Compound & Space group & Case & Method & Remark & Si-29 contact hyperfine constant [MHz] & b(²⁹Si) (A∥ = a + 2b) [MHz] \\
\hline
diamond cubic Si & Fd-3m & interstitial Cr, charge +1, spin 5/2, about Td symmetry, nucleus: Si with 4 Si at 2.36 Å, 6.09 Å from the atom with the most spin, mean of 24 alike & HSE & the isotropic part lacks core polarization & -0.55 & -0.12 \\
beta-trisilicon tetranitride & #176 & nearest-neighbor P_Si–O_N pair, charge -1, spin 1/2, on the N site with 3 Si at a mean 1.73 Å, about C1 symmetry, nucleus: Si with 4 N at 1.73 to 1.76 Å, 2.99 Å from the atom with the most spin & r2SCAN on HSE06 geometries & this charge is never the stable one; the isotropic part lacks core polarization & -36.7 & -1.65 \\
4H-carborundum & - & nearest-neighbor V_Si–Cl_C pair, 4H polytype, charge +1, spin 1, on the hexagonal site of Si and the quasi-cubic site of C, about Cs symmetry, nucleus: Si with 4 C at 1.83 to 1.91 Å, 3.18 Å from the atom with the most spin, mean of 2 alike & PBEsol on HSE06 geometries & the isotropic part lacks core polarization & 8.01 & -0.24 \\
sinoite (disilicon dinitride oxide) & - & Sb_Si, charge 0, spin 1/2, about C1 symmetry, nucleus: Si with 1 O at 1.64 Å and 3 N at 1.71 to 1.73 Å, 3.09 Å from the atom with the most spin & PBEsol on HSE06 geometries & the isotropic part lacks core polarization & 8.58 & -0.98 \\
alpha-aluminum(III) oxide & - & nearest-neighbor H_i–Si_Al pair, charge -1, spin 1/2, about C3 symmetry, nucleus: Si with 1 H at 1.41 Å and 3 O at 1.80 Å, part of the defect and with the most spin & r2SCAN on HSE06 geometries & the isotropic part lacks core polarization & -2134 & -54.5 \\
quartz (silicon(IV) oxide) & #154 & Ir_i, charge +1, spin 1, about C2 symmetry, nucleus: Si with 4 O at 1.59 to 1.67 Å, 2.87 Å from the atom with the most spin, mean of 2 alike & r2SCAN on HSE06 geometries & the isotropic part lacks core polarization & 1.65 & -0.47 \\
bixbyite diindium trioxide & - & nearest-neighbor O_i–Si_In pair, charge 0, spin 1/2, on the In site with 6 O at a mean 2.19 Å, about C1 symmetry, nucleus: Si with 4 O at 1.62 to 1.68 Å, part of the defect, 3.49 Å from the atom with the most spin & r2SCAN on HSE06 geometries & this charge is never the stable one; the isotropic part lacks core polarization & -7.54 & -3.63 \\
zinc-blende SiGe & F-43m & vacancy of Si next to interstitial H, an ordered alloy, charge -1, spin 1, about C3v symmetry, nucleus: Si with 4 Ge at 2.40 Å, 2.4 Å from the atom with the most spin, mean of 3 alike & HSE & the isotropic part lacks core polarization & -0.96 & -1.04 \\